TaV5C4 (space group C2/m), (100) surface, 6.1 Å film
functional: WC
remark: doubtful: it includes the strain energy of another functional's geometry
surface energy per unit area: 2.69 J/m2

tetragonal La2Pt2In (space group #127), Pb substitutional on In, 1-in-6 replacement
functional: PBEsol
ΔE_sub: 0.03 eV

Co3NiSi8 (space group C2/m), neutral Co-on-Si antisite (site 4 of 4), 36-atom cell, from the pure elements
functional: SevenNet-l3i5 (machine-learned potential)
formation enthalpy: 0.65 eV

α-SrSiO3 (space group #15)
functional: MS0
remark: doubtful: it includes the strain energy of another functional's geometry
ΔHf: -3.19 eV/atom
experiment: formation enthalpy -371.2 kcal/mol (single crystal, 298 K)

tetragonal Ti2MoCu (space group #123)
functional: r²SCAN
unit-cell parameter a: 3.177 Å
lattice parameter c: 5.966 Å
crystallographic density Dx: 7.036 g/cm^3
mean nearest-neighbour distance: 2.688 Å
shortest nearest-neighbor distance: 2.680 Å

YInSe2 (space group R3m), neutral In-on-Se antisite (3-fold site), 28-atom cell
functional: HSE06
remark: doubtful
net spin magnetisation per cell: 0.500 μB
largest on-site spin moment: 0.046 μB

tetragonal AgZnCdTlS4 (space group #82)
functional: WC
average volume per atom: 23.8 Å^3/atom

TiO2-II, Ag substitutional on Ti, x_Ag = 25%
functional: r²SCAN
unit-cell parameter a: 4.577 Å
b-axis lattice constant: 5.604 Å
lattice parameter c: 4.973 Å
mean dopant-site bond length (CN = 6): 2.070 Å
change in average atomic volume: 3.988 %

monoclinic ScGaN2(010) (space group #12), thickness t = 6.2 Å
functional: HSE06
remark: doubtful: the cells may differ in a second way, such as a distortion that only some of them made, so their differences needn't come from the stated change
calculated direct gap Eg,dir: 1.800 eV

cubic BaZrO3, Ir substitutional on Zr, 1-in-8 replacement
functional: HSE06
calculated widest band gap in the vicinity of the Fermi level: 2.088 eV
calculated energy gap between occupied and unoccupied states: 1.349 eV
net spin magnetisation per cell: 1 μB
largest on-site spin moment: 0.703 μB
experiment: undoped BaZrO3 (cubic perovskite, Pm-3m): band gap 5.3 eV

tetragonal TaRu2In(110) (space group #123), thickness t = 4.5 Å
functional: HSE06
calculated energy gap: 0.00 eV

trigonal Pb6SSe2Te3 (space group #156), neutral Se on the Te site (site 1 of 3), 36-atom host supercell, chemical potentials taken from the elemental phases
functional: r2SCAN+rVV10+SOC
remark: doubtful: it includes the strain energy of another functional's geometry
formation enthalpy: -0.27 eV

tetragonal NbRu2Pt (space group #123), neutral vacancy on the Pt sublattice, 32-atom supercell
functional: MS-B86bl
average DOS within approximately ±0.4 eV of the Fermi level: 0.770 states/eV per atom

Sr4Ag (space group Fdd2)
functional: GAM
calculated energy gap: 0.00 eV

Zr5Ga2Sb (space group Fmmm), neutral Ga-on-Sb antisite, 32-atom cell
functional: PBEsol
average DOS within approximately ±0.4 eV of the Fermi level: 1.143 states/eV per atom

Zr4VN4 (space group I4/m), (110) surface, 9.8 Å film
functional: MS-PBEl
average DOS within approximately ±0.2 eV of the Fermi level: 0.404 states/eV per atom

monoclinic Hf3Zr2S5Se5 (space group #8)
functional: TASK
hole effective mass mh* harmonically averaged over directions: 0.349 m0

Ga7P2AsSb4 (space group R3m), neutral P interstitial, 42-atom cell
functional: PBEsol
remark: doubtful: it relaxed to a cell whose proportions differ from the given one's by over 8%
calculated energy gap between occupied and unoccupied states: 0.000 eV

tetragonal Sc4PdGa3(110) (space group #123), thickness t = 11.7 Å
functional: r²SCAN
average DOS within approximately ±0.2 eV of the Fermi level: 0.623 states/eV per atom

tetragonal Ti2MnRh2CuGa2 (space group #115), neutral vacancy on the Cu sublattice, 32-atom supercell
functional: r2SCAN+rVV10
average DOS within approximately ±0.4 eV of the Fermi level: 0.395 states/eV per atom

orthorhombic MgCd2STe2(010) (space group #44), thickness t = 19.9 Å
functional: r²SCAN
electron affinity: 3.99 eV

orthorhombic TaPt2(010) (space group #71), thickness t = 9.8 Å
functional: vdW-DF-cx
vacuum work function: 4.54 eV

Cd2HgZnS4 (space group Pmm2), neutral Hg-on-Zn antisite, 32-atom cell
functional: HISS+SOC
calculated widest band gap in the vicinity of the Fermi level: 2.064 eV
calculated energy gap between occupied and unoccupied states: 2.064 eV

Nb3Se4 (space group P63/m)
functional: HSE06
average DOS within approximately ±0.4 eV of the Fermi level: 0.306 states/eV per atom